Simulation summary

Task: estimate the r2SCAN+rVV10 result for RuSe₂ (ruthenium diselenide) (Pa3̄).
Answer: calculated least direct gap 0.78 eV

Task: estimate the r2SCAN meta-GGA result for FePd₆Au (C2/m).
Answer: calculated band gap 0.00 eV

Q: What does r2SCAN meta-GGA give for the (110) surface of MnCoAl2 (P4/mmm)?
A: The work function is 4.72 eV.

Q: What does r2SCAN+rVV10 give for the (10-17) surface of K4HgP2 (R-3m)?
A: The surface energy is 0.34 J/m2.

Task: estimate the r2SCAN meta-GGA result for GeIr₂O₆ (P2/c) (remark: the magnetic order is undecided).
Answer: largest atomic moment 0.29 μB, magnetisation 0.02 T, size of the spin polarisation at Fermi level 5 % and lead of parallel spins over the best other order -5 meV per magnetic atom

Q: What does r2SCAN+U give for La₄Co₃IO₁₄ (P1)?
A: The energy of formation is -2.21 eV/atom.

Q: What does HSE06 fit to orders, Monte Carlo give for Ni7O8 (Fm-3m) (transition: Néel)?
A: The Néel temperature by the fit to orders in HSE06 is 285 K.

Task: estimate the r2SCAN+U+rVV10 result for CoThCl6 (P-31c).
Answer: largest atomic moment 2.68 μB, magnetisation 0.00 T and lead of parallel spins over the best other order -1 meV per magnetic atom

Q: What does r2SCAN meta-GGA give for HfZr4C4 (C2/c)?
A: The density is 7.55 g/cm³, the energy above competing phases is -1 meV/atom, the cohesive energy is 7.59 eV/atom and the states at Fermi level is 0.25 per eV per atom.

Q: What does r2SCAN meta-GGA give for a (100)-oriented surface of MnIrPt (P4mm)?
A: The surface energy is 2.42 J/m2.

Q: What does HSE06 hybrid DFT give for Cd₂O(OH)F (C2/m)?
A: The calculated least direct gap is 1.52 eV and the calculated band gap with spin-orbit coupling is 1.51 eV.

Task: estimate the HSE06 hybrid DFT result for NaNiPO₄ (sodium nickel phosphate) (Fdd2).
Answer: volume 10.9 Å³/atom

Task: estimate the r2SCAN+U+rVV10 result for NiSb₃O₆ (P1̄).
Answer: calculated band gap 1.39 eV

Task: estimate the r2SCAN+DMFT at 600 K with a fixed double counting result for Mn5C2 (C2/c) (double counting: fixed, bands: r2scan, kelvin: 600).
Answer: magnetic ions' share of the states at the poorer edge of the gap by DMFT, taken as 0 if there is no gap or a wide band sets it 0.00 %

Q: What does r2SCAN meta-GGA give for Ag₂IrWO₆ (P2/m)?
A: The energy of formation is -1.21 eV/atom.

Q: What does r2SCAN meta-GGA give for CuAlS₂ (copper aluminum sulfide) (C222)?
A: The density is 3.44 g/cm³ and the cohesive energy is 4.20 eV/atom.
As measured, CuAlS2 (I-42d) has a density of 3.45 g/cm³.

Q: What does r2SCAN meta-GGA give for Ti₂N₂S (P6₃/mmc)?
A: The density is 4.30 g/cm³, the energy above competing phases is 34 meV/atom, the cohesive energy is 5.99 eV/atom and the states at Fermi level is 0.02 per eV per atom.

Q: What does r2SCAN meta-GGA give for ZnScNb₂N₅ (C2/m)?
A: The net moment is 0.00 μB/atom.

Task: estimate the r2SCAN meta-GGA result for FeAuSi₂ (P4/mmm).
Answer: volume 13.4 Å³/atom

Q: What does r2SCAN meta-GGA give for RbTiTe₂ (R3̄m)?
A: The bulk modulus is 33 GPa.

Task: estimate the r2SCAN+rVV10 result for Hf₇S₉ (Cm).
Answer: density 8.60 g/cm³, cohesive energy 6.42 eV/atom and states at Fermi level 0.349 per eV per atom

Q: What does r2SCAN meta-GGA give for HfFeP (Pnma)?
A: The net moment is 0.00 μB/atom.

Task: estimate the r2SCAN meta-GGA result for ordered Sc₀.₂Ga₀.₈N (P3m1).
Answer: calculated band gap 0.00 eV

Task: estimate the r2SCAN+rVV10 result for SnCF8 (P21/c).
Answer: density 3.69 g/cm³, energy above competing phases 11 meV/atom and cohesive energy 4.17 eV/atom